Simulation summary

Task: estimate the r²SCAN result for an O atom (bonded to 2 In and 2 Zn; 3.56 Å from the defect) at interstitial H (charge -1; as H on metal; nearest metals In at 1.8 Å, In at 2.1 Å, In at 2.4 Å, Zn at 3.0 Å and Zn at 3.1 Å) in a-In-Zn-O (cation ratio In:Zn = 2:1) (remark: such values missed their lab check; a learned potential made the glass; usually not the lowest form at this charge).
Answer: nuclear quadrupole coupling constant C_Q of ¹⁷O -2.31 MHz and asymmetry parameter of the nuclear quadrupole interaction 0.86

Q: What does r²SCAN give for an O atom (bonded to 2 In and 1 Ga; 3.19 Å from the defect) at an O vacancy with one H 2.6 Å away (charge -1; as H on metal; the missing O was bonded to 2 In and 1 Ga; the metals nearest to the vacant site are In at 1.4 Å, In at 1.9 Å, Ga at 2.2 Å, In at 3.4 Å and In at 3.4 Å) in a-In-Ga-O (cation ratio In:Ga = 2:1) (remark: such values missed their lab check; a learned potential made the glass; metals trap two of the electrons, and in HSE06 such forms are almost never as stable as charge +1)?
A: The nuclear quadrupole coupling constant C_Q of ¹⁷O is 3.90 MHz and the asymmetry parameter of the nuclear quadrupole interaction is 0.22.

Q: What does r²SCAN give for an O atom (bonded to 2 In and 1 Zn; 2.71 Å from the defect) at an O vacancy holding one H (charge -1; as H on metal; the missing O was bonded to 2 In and 2 Zn; nearest metals Zn at 1.9 Å, In at 2.2 Å, In at 2.3 Å, Zn at 2.3 Å and Zn at 3.0 Å) in a-In–Ga–Zn–O with cation ratio In:Ga:Zn = 3:1:1 (remark: such values missed their lab check; a learned potential made the glass; it may ionize in a larger cell; metals trap two of the electrons, and in HSE06 such forms are almost never as stable as charge +1)?
A: The nuclear quadrupole coupling constant C_Q of ¹⁷O is -2.87 MHz and the asymmetry parameter of the nuclear quadrupole interaction is 0.84.

Q: What does r²SCAN give for an O atom (bonded to 4 In; 2.66 Å from the defect) at an O vacancy holding two H (charge +2; as one H on metal and a hydroxyl; the missing O was bonded to 4 In; nearest metals In at 2.1 Å, In at 2.1 Å, In at 2.4 Å, In at 2.6 Å and In at 3.5 Å) in amorphous In2O3 (remark: such values missed their lab check; a learned potential made the glass)?
A: The nuclear quadrupole coupling constant C_Q of ¹⁷O is -1.71 MHz and the asymmetry parameter of the nuclear quadrupole interaction is 0.58.

Q: What does HSE06 on r2SCAN geometries give for an O atom (bonded to 4 In; 3.17 Å from the defect) at interstitial H (charge -1; as H on metal; nearest metals In at 1.8 Å, In at 2.2 Å, Ga at 3.0 Å, Zn at 3.6 Å and In at 3.7 Å) in a-In–Ga–Zn–O with cation ratio In:Ga:Zn = 3:2:1 (remark: such values missed their lab check; a learned potential made the glass; usually not the lowest form at this charge; includes a lasting rearrangement of the glass)?
A: The nuclear quadrupole coupling constant C_Q of ¹⁷O is -3.25 MHz.

Q: What does HSE06 on r2SCAN geometries give for an O atom (bonded to 2 In and 1 Ga at 1.85 to 2.09 Å) in a-In-Ga-O (cation ratio In:Ga = 1:1) (pristine, quenched model 8) (remark: such values missed their lab check; a learned potential made the glass)?
A: The nuclear quadrupole coupling constant C_Q of ¹⁷O is 5.26 MHz.

Task: estimate the LAK on r2SCAN geometries result for an O atom (bonded to 1 Ga and 2 Zn; 3.18 Å from the defect) at interstitial H (charge -1; as H on metal; nearest metals Zn at 1.6 Å, Zn at 2.0 Å, Zn at 2.7 Å, Zn at 2.9 Å and Zn at 3.0 Å) in amorphous Ga-Zn oxide (Ga:Zn = 1:2) (remark: such values missed their lab check; a learned potential made the glass; usually not the lowest form at this charge; includes a lasting rearrangement of the glass).
Answer: nuclear quadrupole coupling constant C_Q of ¹⁷O 3.85 MHz

Task: estimate the r²SCAN result for an O atom (bonded to 2 Ga and 1 Zn; 2.75 Å from the defect) at an O vacancy holding two H (charge 0; as two H on metals; the missing O was bonded to 2 Ga and 1 Zn; nearest metals Ga at 1.8 Å, Ga at 2.1 Å, Zn at 2.1 Å, Ga at 3.5 Å and Zn at 3.7 Å) in a-Ga-Zn-O (cation ratio Ga:Zn = 1:1) (remark: such values missed their lab check; a learned potential made the glass).
Answer: nuclear quadrupole coupling constant C_Q of ¹⁷O 4.40 MHz and asymmetry parameter of the nuclear quadrupole interaction 0.67

Q: What does HSE06 on r2SCAN geometries give for an O atom (neighbours Zn at 2.03 Å (which has 3 O), In at 2.15 Å (5 O), Zn at 2.16 Å (4 O), In at 2.26 Å (5 O); 2.55 Å from the defect) at an O vacancy holding one H (charge -1; as H on metal; the missing O was bonded to 1 In and 3 Zn; nearest metals Zn at 1.7 Å, Zn at 1.9 Å, In at 2.0 Å, Zn at 2.1 Å and Zn at 3.3 Å) in a-In–Ga–Zn–O with cation ratio In:Ga:Zn = 3:1:2 (remark: such values missed their lab check; a learned potential made the glass; it may ionize in a larger cell; metals trap two of the electrons, and in HSE06 such forms are almost never as stable as charge +1)?
A: The nuclear quadrupole coupling constant C_Q of ¹⁷O is 4.94 MHz and the asymmetry parameter of the nuclear quadrupole interaction is 0.32.

Task: estimate the LAK on r2SCAN geometries result for an O atom (bonded to 1 Ga and 3 Zn; 3.24 Å from the defect) at an O vacancy (charge 0; the missing O was bonded to 4 Zn; nearest metals Zn at 1.6 Å, Zn at 1.7 Å, Zn at 1.8 Å, Zn at 1.8 Å and Ga at 3.5 Å) in amorphous In-Ga-Zn oxide (In:Ga:Zn = 1:1:4) (remark: such values missed their lab check; a learned potential made the glass).
Answer: nuclear quadrupole coupling constant C_Q of ¹⁷O 2.98 MHz

Task: estimate the HSE06 on r2SCAN geometries result for an O atom (bonded to 2 Ga and 2 Zn at 1.95 to 2.03 Å) in a-In–Ga–Zn–O with cation ratio In:Ga:Zn = 1:2:1 (pristine, quenched model 8) (remark: such values missed their lab check; a learned potential made the glass).
Answer: nuclear quadrupole coupling constant C_Q of ¹⁷O -2.39 MHz

Task: estimate the r²SCAN result for an O atom (bonded to 1 In, 1 Ga and 1 Zn; 3.22 Å from the defect) at an O vacancy (charge 0; the missing O was bonded to 2 In and 1 Ga; nearest metals In at 1.3 Å, In at 1.8 Å, Ga at 2.9 Å, Zn at 3.3 Å and Zn at 3.5 Å) in a-In–Ga–Zn–O with cation ratio In:Ga:Zn = 1:3:2 (remark: such values missed their lab check; a learned potential made the glass).
Answer: nuclear quadrupole coupling constant C_Q of ¹⁷O 4.54 MHz and asymmetry parameter of the nuclear quadrupole interaction 0.75

Q: What does HSE06 on r2SCAN geometries give for an O atom (bonded to 4 Zn; 3.06 Å from the defect) at an O vacancy (charge +2; the missing O was bonded to 2 Ga and 1 Zn; nearest metals Zn at 2.3 Å, Ga at 2.9 Å, Ga at 2.9 Å, Zn at 3.0 Å and Zn at 3.2 Å) in a-Ga-Zn-O (cation ratio Ga:Zn = 1:5) (remark: such values missed their lab check; a learned potential made the glass; includes a lasting rearrangement of the glass)?
A: The nuclear quadrupole coupling constant C_Q of ¹⁷O is 2.49 MHz.

Q: What does LAK on r2SCAN geometries give for an O atom (bonded to 1 In and 2 Ga; 3.66 Å from the defect) at an O vacancy (charge 0; the missing O was bonded to 1 In and 2 Ga; nearest metals Ga at 1.5 Å, Ga at 1.7 Å, In at 2.2 Å, Ga at 3.5 Å and Ga at 3.6 Å) in a-In-Ga-O (cation ratio In:Ga = 1:5) (remark: such values missed their lab check; a learned potential made the glass)?
A: The nuclear quadrupole coupling constant C_Q of ¹⁷O is 5.66 MHz.

Task: estimate the HSE06 on r2SCAN geometries result for an O atom (bonded to 1 In and 2 Ga; 3.69 Å from the defect) at an O vacancy holding two H (charge +2; as one H on metal and a hydroxyl; the missing O was bonded to 2 In and 1 Ga; nearest metals Ga at 1.9 Å, In at 2.3 Å, In at 2.4 Å, In at 3.4 Å and Ga at 3.5 Å) in amorphous In-Ga oxide (In:Ga = 1:2) (remark: such values missed their lab check; a learned potential made the glass; includes a lasting rearrangement of the glass).
Answer: nuclear quadrupole coupling constant C_Q of ¹⁷O 6.07 MHz

Q: What does HSE06 on r2SCAN geometries give for an O atom (bonded to 1 In, 1 Ga and 1 Zn; 3.09 Å from the defect) at an O vacancy holding one H (charge +1; as H on metal; the missing O was bonded to 2 Ga and 1 Zn; nearest metals Zn at 1.6 Å, Ga at 1.7 Å, Ga at 3.1 Å, Ga at 3.1 Å and Ga at 3.3 Å) in a-In–Ga–Zn–O with cation ratio In:Ga:Zn = 1:4:1 (remark: such values missed their lab check; a learned potential made the glass)?
A: The nuclear quadrupole coupling constant C_Q of ¹⁷O is 4.99 MHz.

Task: estimate the HSE06 on r2SCAN geometries result for an O atom (bonded to 2 In and 2 Zn at 2.05 to 2.24 Å) in a-In–Ga–Zn–O with cation ratio In:Ga:Zn = 5:1:6 (pristine, quenched model 7) (remark: such values missed their lab check; a learned potential made the glass).
Answer: nuclear quadrupole coupling constant C_Q of ¹⁷O 5.01 MHz

Q: What does HSE06 on r2SCAN geometries give for an O atom (bonded to 1 Ga and 2 Zn at 1.84 to 1.96 Å) in a-Ga-Zn-O (cation ratio Ga:Zn = 2:1) (pristine, quenched model 5) (remark: such values missed their lab check; a learned potential made the glass)?
A: The nuclear quadrupole coupling constant C_Q of ¹⁷O is 3.66 MHz.

Task: estimate the LAK on r2SCAN geometries result for an O atom (bonded to 1 In, 1 Ga and 2 Zn; 2.56 Å from the defect) at an O vacancy holding one H (charge -1; as H on metal; the missing O was bonded to 2 In and 1 Ga; nearest metals Ga at 2.0 Å, In at 2.4 Å, In at 2.4 Å, Zn at 3.1 Å and Ga at 3.1 Å) in a-In–Ga–Zn–O with cation ratio In:Ga:Zn = 2:1:3 (remark: such values missed their lab check; a learned potential made the glass; it may ionize in a larger cell; metals trap two of the electrons, and in HSE06 such forms are almost never as stable as charge +1; includes a lasting rearrangement of the glass).
Answer: nuclear quadrupole coupling constant C_Q of ¹⁷O -3.59 MHz

Task: estimate the r²SCAN result for an O atom (bonded to 2 Ga and 1 Zn at 1.83 to 2.11 Å) in a-Ga-Zn-O (cation ratio Ga:Zn = 5:1) (pristine, quenched model 3) (remark: such values missed their lab check; a learned potential made the glass).
Answer: nuclear quadrupole coupling constant C_Q of ¹⁷O 4.68 MHz and asymmetry parameter of the nuclear quadrupole interaction 0.86

Task: estimate the HSE06 on r2SCAN geometries result for an O atom (bonded to 2 Ga at 1.81 to 1.85 Å) in amorphous In-Ga oxide (In:Ga = 3:1) (defect-free, quenched sample 6) (remark: such values missed their lab check; a learned potential made the glass).
Answer: nuclear quadrupole coupling constant C_Q of ¹⁷O -4.25 MHz

Q: What does r²SCAN give for an O atom (bonded to 1 In and 3 Zn; 3.67 Å from the defect) at an O vacancy with one H 4.1 Å away (charge +1; as H on metal; the missing O was bonded to 2 Ga and 1 Zn; the metals nearest to the vacant site are Zn at 2.0 Å, Ga at 2.5 Å, Ga at 3.3 Å, In at 3.6 Å and In at 3.7 Å) in low-density amorphous structure of InGaZnO₄ at 4.75 grams per cubic centimetre (remark: such values missed their lab check; a learned potential made the glass; includes a lasting rearrangement of the glass)?
A: The nuclear quadrupole coupling constant C_Q of ¹⁷O is -3.07 MHz and the asymmetry parameter of the nuclear quadrupole interaction is 0.78.

Task: estimate the HSE06 on r2SCAN geometries result for an O atom (bonded to 2 In, 1 Ga and 1 Zn at 1.88 to 2.61 Å) in amorphous In-Ga-Zn oxide (In:Ga:Zn = 1:1:2) (defect-free, quenched sample 8) (remark: such values missed their lab check; a learned potential made the glass).
Answer: nuclear quadrupole coupling constant C_Q of ¹⁷O 3.22 MHz

Task: estimate the LAK on r2SCAN geometries result for an O atom (bonded to 2 In, 1 Ga and 1 Zn; 3.03 Å from the defect) at an O vacancy (charge 0; the missing O was bonded to 2 In and 1 Ga; nearest metals In at 1.7 Å, Ga at 1.8 Å, In at 2.6 Å, Zn at 3.7 Å and Ga at 3.8 Å) in a-In–Ga–Zn–O with cation ratio In:Ga:Zn = 10:1:1 (remark: such values missed their lab check; a learned potential made the glass).
Answer: nuclear quadrupole coupling constant C_Q of ¹⁷O -1.58 MHz

Task: estimate the HSE06 on r2SCAN geometries result for an O atom (bonded to 3 In and 1 Zn; 3.13 Å from the defect) at an O vacancy (charge 0; the missing O was bonded to 3 In; nearest metals In at 1.8 Å, In at 2.0 Å, In at 2.5 Å, Zn at 3.4 Å and Ga at 3.5 Å) in a-In–Ga–Zn–O with cation ratio In:Ga:Zn = 2:3:1 (remark: such values missed their lab check; a learned potential made the glass).
Answer: nuclear quadrupole coupling constant C_Q of ¹⁷O 1.37 MHz

Task: estimate the HSE06 on r2SCAN geometries result for an O atom (bonded to 3 In and 1 Zn; 2.71 Å from the defect) at an O vacancy with one H 4.2 Å away (charge +1; as H on metal; the missing O was bonded to 3 In and 1 Zn; the metals nearest to the vacant site are In at 2.0 Å, In at 2.3 Å, In at 2.5 Å, Zn at 2.6 Å and Zn at 2.6 Å) in a-In-Zn-O (cation ratio In:Zn = 1:1) (remark: such values missed their lab check; a learned potential made the glass).
Answer: nuclear quadrupole coupling constant C_Q of ¹⁷O 3.31 MHz

Task: estimate the LAK on r2SCAN geometries result for an O atom (bonded to 3 In and 1 Zn; 3.28 Å from the defect) at interstitial H (charge -1; as a hydroxyl; nearest metals Zn at 2.3 Å, Zn at 2.6 Å, In at 2.7 Å, In at 2.7 Å and In at 3.0 Å) in a-In-Zn-O (cation ratio In:Zn = 5:1) (remark: such values missed their lab check; a learned potential made the glass; it may ionize in a larger cell; metals trap two of the electrons, and in HSE06 such forms are almost never as stable as charge +1; includes a lasting rearrangement of the glass; the sign means little, as η is near 1).
Answer: nuclear quadrupole coupling constant C_Q of ¹⁷O -1.12 MHz

Task: estimate the HSE06 on r2SCAN geometries result for an O atom (bonded to 2 In and 3 Zn; 3.36 Å from the defect) at interstitial H (charge -1; as a hydroxyl; nearest metals Zn at 2.5 Å, Zn at 2.5 Å, Zn at 2.6 Å, Zn at 2.7 Å and In at 2.9 Å) in amorphous In-Zn oxide (In:Zn = 1:5) (remark: such values missed their lab check; a learned potential made the glass; it may ionize in a larger cell; metals trap two of the electrons, and in HSE06 such forms are almost never as stable as charge +1; includes a lasting rearrangement of the glass).
Answer: nuclear quadrupole coupling constant C_Q of ¹⁷O -1.74 MHz

Q: What does r²SCAN give for an O atom (bonded to 3 In and 1 Ga; 3.62 Å from the defect) at an O vacancy (charge +2; the missing O was bonded to 2 In and 1 Ga; nearest metals Ga at 2.0 Å, In at 2.2 Å, In at 2.5 Å, Ga at 3.3 Å and Zn at 3.6 Å) in a-In–Ga–Zn–O with cation ratio In:Ga:Zn = 2:1:2 (remark: such values missed their lab check; a learned potential made the glass; includes a lasting rearrangement of the glass)?
A: The nuclear quadrupole coupling constant C_Q of ¹⁷O is 2.49 MHz and the asymmetry parameter of the nuclear quadrupole interaction is 0.85.